Task: estimate the r2SCAN with HSE06 band edges result for a S-on-As antisite in Na3AsS3 (sodium thioarsenite) (P213) (in the growth that favours it most).
Answer: E_form (EF at midgap) 0.86 eV

Task: estimate the r2SCAN result for the Bi2O6Sr(10-10) surface (P63/mcm) (a half layer of SrO2 termination above Bi, from the bulk band edges).
Answer: EA 5.88 eV

Q: What does r2SCAN give for the (110) surface of Ca4AsNSe (I4mm) (ending in half a plane of Ca over Ca2AsNSe)?
A: The theoretical electronic band gap of the surface is 1.17 eV.

Q: What does r2SCAN give for Be and Sn on each other's sites in Be2Sn2As3P (C2) (charge: 0)?
A: The close anti-site pair energy is 0.97 eV.

Task: estimate the HSE06 result for a substitutional P impurity at the N site in spinel silicon nitride (remark: further charges may be stable).
Answer: charge-state transition level (-/2-) referenced to the VBM 4.49 eV and charge-state transition level (-/2-) under the CBM 0.26 eV

Task: estimate the HSE06 result for the As2CaGa2(10-11) surface (R-3m) (Ga termination above As, from the bulk band edges).
Answer: VBM depth below vacuum 3.27 eV

Task: estimate the r2SCAN result for a (001)-oriented surface of Sn2O(CN2) (tin(II) oxide carbodiimide) (Pccn) (a half layer of O termination above N, from the bulk band edges).
Answer: VBM depth below vacuum 5.38 eV

Task: estimate the r2SCAN with HSE06 band edges result for a substitutional Mg impurity at the Sm site in CoO6ScSm2 (P21/c) (remark: further charges may be stable).
Answer: ZPL position for electron capture by a center of charge 0 3.63 eV, E_rel (e⁻ capture at q = 0) 0.63 eV, mean phonon energy ħω for electron capture at q = 0 77 meV, lower-bound Huang-Rhys factor for capture of an electron by the defect with charge 0 8.2, classical activation energy for non-radiative electron capture by a centre of charge 0 3.57 eV and luminescence band maximum for radiative capture of an electron by the defect with charge 0 3.00 eV

Q: What does r2SCAN give for the (112) surface of TbRh2B2C (I4/mmm) (ending in B over TbRh2C)?
A: The change in distance of the outermost B atoms from the slab midplane on relaxation is -0.38 Å.

Q: What does r2SCAN+rVV10 give for a disordered solid solution of Se0.938Fe0.062O2 (P42/mbc) (remark: The cell didn't keep the structure that is given, since its atoms moved up to 1.2 Å from their sites and it was strained by 5%, so its values are those of a distorted form)?
A: The average length of the selenium–oxygen bonds in this structure is 1.76 Å and the average length of the iron–oxygen bonds in this structure is 1.85 Å.

Task: estimate the HSE06 result for the F3K2O2V(100) surface (Pnma) (a half layer of F termination above KF, from the bulk band edges).
Answer: EA 2.38 eV

Task: estimate the r2SCAN+rVV10 with HSE06 band edges result for a substitutional Li impurity at the Mg site in ordered Mg0.5Zn0.5Se (Pmc21) (remark: further charges may be stable).
Answer: PL band width W(300 K) for electron capture by the 0 state 0.35 eV